First-principles data

polar orthorhombic (Pca21) Hf0.5Zr0.5O2 with Ga on 3.12% of the cation sites and P on 3.12% of the cation sites, stress-free, one quasi-random Hf15Zr15GaPO64 cell by r²SCAN+rVV10 (remark: not checked against measurements) → B_VRH 198 GPa, shear modulus (Voigt–Reuss–Hill average) 98 GPa
reaction Ti(N(CH3)2)2Cl2* + SiH3* → Ti(N(CH3)2)2Cl* + SiH3Cl* on Si/Ti-terminated C54-TiSi2(131) (axes a < b < c) by harmonic transition-state theory on optB88-vdW//rev-vdW-DF2 (remark: the same calculation in rev-vdW-DF2 missed its lab check on barriers) → log₁₀(k1/s⁻¹), forward step, per site with θ = 1 for each adsorbed reactant, T = 200 °C 2.1, log₁₀(k1/s⁻¹), forward step, per site with θ = 1 for each adsorbed reactant, T = 300 °C 4.3, log₁₀(k1/s⁻¹), forward step, per site with θ = 1 for each adsorbed reactant, T = 400 °C 5.9, log10 of the reverse rate constant in s⁻¹ at 300 °C, per site at unit coverages 4.0
amorphous oxide of In and Zn in the atomic ratio 1:2, O atom (bonded to 1 In and 3 Zn; to 2 In and 2 Zn without the defect; 1.51 Å from the defect) at an O vacancy (charge +2; the missing O was bonded to 1 In and 3 Zn; nearest metals Zn at 1.9 Å, Zn at 2.3 Å, In at 2.3 Å, Zn at 2.6 Å and Zn at 2.9 Å) by r²SCAN (remark: such values missed their lab check; a learned potential made the glass; the sign means little, as η is near 1) → C_Q(¹⁷O) 3.07 MHz, asymmetry ηQ of the quadrupole coupling tensor 0.92
amorphous oxide with a metal composition of In:Ga:Zn = 5:1:6, O atom (bonded to 2 In and 2 Zn; 2.98 Å from the defect) at an O vacancy holding one H (charge +1; as H on metal; the missing O was bonded to 1 In and 2 Zn; nearest metals Zn at 1.9 Å, Zn at 2.0 Å, In at 2.3 Å, Zn at 2.8 Å and Zn at 3.1 Å) by LAK on r²SCAN geometries (remark: such values missed their lab check; a learned potential made the glass; includes a lasting rearrangement of the glass) → C_Q(¹⁷O) 2.25 MHz